First-principles data

IrHgSe4 (space group P2/m) / DFT (PBEsol) / density of states N(E) averaged over approximately EF ± 0.2 eV 0.447 states/eV per atom / isotropic shear modulus μ (Hill approximation) 26.75 GPa / E_VRH 68.20 GPa / Poisson's ratio νH in the Hill approximation 0.275 / polycrystalline P-wave velocity 3.101 km s⁻¹ / aggregate shear-wave velocity VS 1.729 km s⁻¹
Sc₅SeS₄ (space group R3̄m) / r2SCAN meta-GGA / heat of formation -2.08 eV/atom
Ir₈FeCo (space group Cmmm) / r2SCAN meta-GGA / volume per atom 13.8 Å³ per atom
Ag₄Sb (space group C2/m) / r2SCAN meta-GGA / Debye temperature from elastic constants 177.1 K
Sn3Si2 (space group R-3m) / vdW-DF-C09 / volume per atom 29.2 Å³ per atom
Ir₂Sn (space group Pnma) / N12 / heat of formation -0.11 eV/atom
Pb₂MnNSb (space group P4/mmm), fixed Pb₂CaNSb cell / HSE06 hybrid DFT / density of states N(E) averaged over approximately EF ± 0.2 eV 0.145 states/eV per atom / DOS spin polarization near EF -48.99 % / maximum spin magnetic moment on a single atom 4.566 μ_B
FePtNi₁₄ (space group Amm2) / HSE06 hybrid DFT / magnetization M 0.95 μB per atom
ScTe₂ (space group Immm), under uniaxial strain of +1% in the [010] direction / DFT (PBEsol) / density of states N(E) averaged over approximately EF ± 0.2 eV 0.364 states/eV per atom / σ_uniaxial (tensile > 0) 1.291 GPa
Sc₂BiSbSe₆ (space group Cm) / HSE06+D3 / minimum distance from Sc to its nearest neighbors 2.628 angstrom / d_max from Sc to its first coordination shell 2.843 angstrom
B₇N₅P₂ (space group R3m), ε_biax = -0.75% in the (112̄0) plane / DFT (PBEsol) / density of states N(E) averaged over approximately EF ± 0.4 eV 0.071 states/eV per atom / strain-induced change in total energy 2.062 meV per atom / mean in-plane normal stress in the tension-positive convention -5.761 GPa
FeCo₃Pt₄Ni₆ (space group Pm) / r2SCAN meta-GGA / a 4.529 angstrom / lattice constant b 2.637 angstrom / lattice constant c 14.66 angstrom / ρ 13.02 g/cm³ / ⟨dNN⟩ 2.503 angstrom / interaxial angle β in the conventional cell 96.31 deg
La₂ScAlO₆ (space group R3̄) / DFT (PBEsol) / heat of formation -3.53 eV/atom
Pb₇Se₃Te₄ (space group R3̄m), under uniaxial strain of -0.8% in the [0001] direction / HSE06 hybrid DFT / theoretical Eg (direct) 1.024 eV
Mg₂Ti₂Ir₂InAl (space group P4̄m2), ε_biax = +1% in the (001) plane / GW (G₀W₀@PBEsol) / theoretical energy band gap 1.08 eV
AgCu₂SbS₄ (space group I4̄2m) / N12 / heat of formation -0.15 eV/atom
Sr₅CaO₆ (space group C2/m), ε_biax = -2% in the (010) plane / HSE06 hybrid DFT / theoretical energy band gap 4.73 eV
La6LuSe8 (space group Fm-3m) / DFT (PBEsol) / ρ 6.365 g/cm³ / ⟨dNN⟩ 2.920 angstrom / a 11.96 angstrom / mean distance between the lutetium site and the 6 closest atoms 2.840 angstrom
Co5Pd4 (space group I4/mmm) / rSCAN / density of states N(E) averaged over approximately EF ± 0.2 eV 0.785 states/eV per atom / DOS spin polarization near EF -68.62 % / maximum spin magnetic moment on a single atom 2.081 μ_B
Ag₃TlGa₂Se₆ (space group C2/m) / BEEF-vdW / heat of formation -0.22 eV/atom
CaSc2FeS6 (space group R-3) / DFT (PBEsol) / volume per atom 19.8 Å³ per atom
NaSrHfNbO₆ (space group P4/nmm) / DFT (PBEsol) / volume per atom 13.1 Å³ per atom
TeSe₃O (space group P1), (001) biaxial strain, ε∥ = +3%, ε⊥ = 0 / HSE06 hybrid DFT / theoretical Eg (direct) 1.946 eV
VNi2Al (space group P4/mmm), +2% biaxial strain in the (001) plane, other dimensions held / r2SCAN meta-GGA / frequency of the lowest Γ-point optical mode (negative values denote imaginary frequencies) 159.0 cm-1